Relaxed structures from a DFT study of Fe on Ga's site next to P on N's site in GaN (P63mc)

They can include metastable forms, forms that only their symmetry keeps from distorting, and reference structures, such as a clean host or a free molecule. Many lattices were held, and may come from another functional. Learned potentials proposed many of the starting structures, and made any amorphous part.

A supercell with the defect (1 Fe, 35 Ga, 35 N and 1 P atoms, charge -1, net moment 4 μB), relaxed in r2SCAN:
72
Lattice="-7.9599 2.7574 5.1846 7.9599 -2.7574 5.1846 4.7759 8.2721 5.1846" pbc="T T T"
N -0.026 1.913 1.957
Ga -1.576 0.922 2.59
Ga 1.597 1.096 2.651
N -1.561 0.923 4.537
N 4.785 0.922 4.536
N -0.008 3.697 4.546
N 3.176 3.668 4.549
N 6.391 -1.841 4.554
N 1.6 0.964 4.591
N -3.182 3.674 4.558
Ga 4.815 -0.909 5.19
Ga -3.17 1.826 5.183
Ga 3.208 1.844 5.193
Ga -0.004 1.859 5.19
Ga 6.364 1.854 5.188
Ga -1.602 4.604 5.19
Ga 1.593 4.592 5.19
Ga 4.758 4.618 5.188
Ga 3.177 7.345 5.188
P 6.364 7.354 6.962
N 4.807 -0.901 7.123
N -3.105 1.832 7.143
N 3.208 1.823 7.124
N 0.009 1.855 7.123
N 6.352 1.868 7.139
N 4.72 4.546 7.139
N 7.997 4.538 7.139
N -1.594 4.602 7.142
N 1.58 4.582 7.142
N -4.736 4.655 7.14
N -0.03 7.329 7.124
N 3.098 7.351 7.144
Ga 1.604 0.94 7.741
Ga 0.039 9.177 7.714
Ga -1.54 0.917 7.789
Ga 4.785 0.92 7.79
Ga 7.941 0.969 7.778
Ga 3.156 3.635 7.788
Ga 9.577 3.649 7.785
Ga -3.185 3.672 7.77
Ga -0.011 3.677 7.789
Ga 6.355 3.704 7.768
Ga 8.112 6.349 7.838
Ga -1.607 6.437 7.79
Ga 1.542 6.421 7.788
Ga 4.618 6.353 7.84
Ga -4.752 6.462 7.788
N 1.595 1.02 9.64
N -3.319 9.133 9.629
N 0.144 9.121 9.627
N -0.016 3.694 9.736
N 3.185 3.671 9.731
N 6.356 3.681 9.719
N 9.534 3.668 9.732
N -1.604 6.45 9.74
N 1.588 6.408 9.732
N 4.739 6.418 9.779
N 8.007 6.415 9.78
Fe -1.583 10.004 9.937
Ga 6.37 7.356 10.315
Ga 0.036 1.834 10.37
Ga 3.16 1.819 10.369
Ga 1.594 4.58 10.371
Ga 4.764 4.577 10.373
Ga 7.952 4.571 10.373
Ga 0.005 7.362 10.369
Ga 3.155 7.364 10.368
N 1.605 4.584 12.324
N 4.785 4.593 12.307
N 3.169 7.367 12.306
N 6.376 7.352 12.29
Ga 4.758 6.43 12.901

A supercell with the defect (1 Fe, 35 Ga, 35 N and 1 P atoms, charge -1, net moment 4 μB), relaxed in HSE06:
72
Lattice="-7.9599 2.7574 5.1846 7.9599 -2.7574 5.1846 4.7759 8.2721 5.1846" pbc="T T T"
N -0.025 1.914 1.957
Ga -1.576 0.921 2.59
Ga 1.597 1.106 2.657
N -1.559 0.921 4.537
N 4.785 0.922 4.537
N -0.009 3.695 4.546
N 3.174 3.666 4.549
N 6.389 -1.842 4.554
N 1.601 0.963 4.595
N -3.182 3.674 4.557
Ga 4.815 -0.91 5.191
Ga -3.17 1.823 5.18
Ga 3.208 1.845 5.193
Ga -0.004 1.858 5.19
Ga 6.364 1.855 5.187
Ga -1.602 4.603 5.189
Ga 1.591 4.591 5.189
Ga 4.756 4.618 5.185
Ga 3.175 7.341 5.185
P 6.364 7.356 6.984
N 4.808 -0.901 7.123
N -3.104 1.832 7.143
N 3.209 1.824 7.123
N 0.007 1.855 7.123
N 6.354 1.867 7.139
N 4.721 4.545 7.14
N 7.997 4.538 7.14
N -1.594 4.601 7.142
N 1.58 4.58 7.142
N -4.737 4.656 7.141
N -0.029 7.325 7.123
N 3.097 7.35 7.144
Ga 1.604 0.946 7.737
Ga 0.045 9.172 7.714
Ga -1.54 0.917 7.786
Ga 4.785 0.921 7.788
Ga 7.941 0.968 7.777
Ga 3.157 3.636 7.787
Ga 9.575 3.648 7.784
Ga -3.185 3.672 7.769
Ga -0.011 3.676 7.788
Ga 6.356 3.702 7.768
Ga 4.61 6.349 7.844
Ga 8.12 6.346 7.842
Ga -1.606 6.436 7.789
Ga 1.542 6.42 7.787
Ga -4.752 6.462 7.787
N 1.595 1.043 9.634
N -3.33 9.126 9.625
N 0.154 9.114 9.624
N -0.018 3.696 9.737
N 3.187 3.676 9.731
N 6.356 3.68 9.72
N 9.53 3.666 9.732
N 1.589 6.406 9.732
N -1.604 6.451 9.741
N 4.74 6.417 9.782
N 8.007 6.414 9.784
Fe -1.583 10.021 9.925
Ga 6.371 7.355 10.318
Ga 0.033 1.836 10.368
Ga 3.161 1.824 10.368
Ga 1.593 4.58 10.369
Ga 4.766 4.577 10.373
Ga 7.951 4.57 10.373
Ga 0.008 7.361 10.367
Ga 3.156 7.363 10.368
N 1.606 4.584 12.324
N 4.785 4.59 12.307
N 3.168 7.366 12.305
N 6.376 7.351 12.299
Ga 4.753 6.425 12.901

A supercell with the defect (1 Fe, 35 Ga, 35 N and 1 P atoms, charge -1, net moment 4 μB), relaxed in PBEsol:
72
Lattice="-7.9599 2.7574 5.1846 7.9599 -2.7574 5.1846 4.7759 8.2721 5.1846" pbc="T T T"
N -0.027 1.912 1.957
Ga -1.578 0.922 2.593
Ga 1.597 1.095 2.649
N -1.565 0.922 4.54
N 4.785 0.921 4.538
N -0.008 3.696 4.547
N 6.391 -1.841 4.555
N 1.6 0.966 4.587
N -3.182 3.674 4.558
N 3.179 3.671 4.55
Ga 4.813 -0.911 5.192
Ga -3.175 1.827 5.185
Ga 3.207 1.846 5.194
Ga -0.005 1.858 5.191
Ga 6.365 1.851 5.189
Ga -1.602 4.603 5.191
Ga 1.593 4.592 5.191
Ga 4.764 4.619 5.189
Ga 3.18 7.346 5.19
P 6.365 7.357 6.925
N 4.804 -0.903 7.126
N -3.106 1.832 7.143
N 3.206 1.822 7.126
N 0.01 1.854 7.126
N 6.352 1.868 7.139
N 4.722 4.547 7.139
N 7.996 4.538 7.139
N -1.593 4.601 7.143
N 1.581 4.584 7.143
N -4.735 4.656 7.141
N -0.029 7.331 7.125
N 3.1 7.352 7.145
Ga 1.604 0.935 7.743
Ga 0.032 9.18 7.718
Ga -1.541 0.917 7.79
Ga 4.784 0.92 7.79
Ga 7.941 0.968 7.779
Ga 3.156 3.636 7.788
Ga 9.578 3.649 7.785
Ga -3.185 3.673 7.772
Ga -0.009 3.677 7.789
Ga 6.356 3.703 7.77
Ga -1.607 6.438 7.79
Ga 1.543 6.423 7.789
Ga 4.622 6.354 7.837
Ga 8.109 6.351 7.836
Ga -4.751 6.463 7.789
N 1.595 1 9.647
N -3.305 9.14 9.636
N 0.13 9.128 9.634
N -0.014 3.69 9.737
N 3.184 3.669 9.732
N 6.357 3.681 9.721
N 9.537 3.668 9.733
N -1.603 6.447 9.74
N 1.586 6.41 9.733
N 4.737 6.417 9.774
N 8.007 6.415 9.775
Fe -1.585 10.005 9.927
Ga 6.37 7.357 10.306
Ga 0.036 1.828 10.372
Ga 3.159 1.815 10.372
Ga 1.593 4.581 10.371
Ga 4.763 4.577 10.373
Ga 7.953 4.572 10.374
Ga 0 7.363 10.371
Ga 3.155 7.363 10.37
N 1.605 4.584 12.324
N 4.786 4.596 12.309
N 3.172 7.366 12.309
N 6.376 7.355 12.277
Ga 4.765 6.433 12.905

A supercell with the defect (1 Fe, 35 Ga, 35 N and 1 P atoms, charge -1, net moment 4 μB), relaxed in RPBE:
72
Lattice="-7.9599 2.7574 5.1846 7.9599 -2.7574 5.1846 4.7759 8.2721 5.1846" pbc="T T T"
N -0.027 1.913 1.958
Ga -1.577 0.922 2.593
Ga 1.597 1.093 2.648
N -1.563 0.923 4.54
N 4.785 0.921 4.537
N -0.008 3.698 4.547
N 6.391 -1.841 4.556
N 1.6 0.965 4.587
N -3.182 3.674 4.56
N 3.179 3.67 4.552
Ga 4.814 -0.909 5.191
Ga -3.173 1.828 5.187
Ga 3.209 1.845 5.193
Ga -0.004 1.86 5.19
Ga 6.365 1.851 5.19
Ga -1.602 4.604 5.193
Ga 1.594 4.592 5.192
Ga 4.764 4.621 5.191
Ga 3.18 7.347 5.192
P 6.364 7.357 6.927
N 4.806 -0.902 7.125
N -3.106 1.832 7.144
N 3.208 1.821 7.125
N 0.01 1.855 7.125
N 6.352 1.869 7.14
N 4.721 4.547 7.14
N 7.996 4.539 7.141
N -1.593 4.602 7.144
N 1.581 4.583 7.144
N -4.735 4.656 7.141
N -0.03 7.33 7.124
N 3.099 7.353 7.146
Ga 1.604 0.934 7.74
Ga 0.034 9.18 7.712
Ga -1.539 0.917 7.791
Ga 4.785 0.92 7.792
Ga 7.94 0.97 7.78
Ga 3.154 3.635 7.789
Ga 9.579 3.649 7.787
Ga -3.186 3.672 7.771
Ga -0.01 3.676 7.791
Ga 6.355 3.706 7.77
Ga -1.607 6.437 7.792
Ga 1.541 6.422 7.79
Ga 4.624 6.357 7.837
Ga 8.106 6.353 7.835
Ga -4.751 6.464 7.791
N 1.595 1.004 9.645
N -3.314 9.137 9.632
N 0.14 9.124 9.63
N -0.015 3.689 9.739
N 3.184 3.667 9.733
N 6.356 3.681 9.72
N 9.536 3.669 9.734
N -1.604 6.448 9.742
N 1.585 6.408 9.735
N 4.738 6.418 9.775
N 8.006 6.416 9.776
Fe -1.583 10.002 9.922
Ga 6.369 7.356 10.301
Ga 0.037 1.827 10.373
Ga 3.158 1.813 10.373
Ga 1.593 4.579 10.372
Ga 4.763 4.576 10.372
Ga 7.951 4.572 10.372
Ga 0 7.363 10.373
Ga 3.153 7.364 10.368
N 1.605 4.583 12.325
N 4.786 4.595 12.308
N 3.17 7.367 12.307
N 6.377 7.354 12.275
Ga 4.765 6.434 12.9
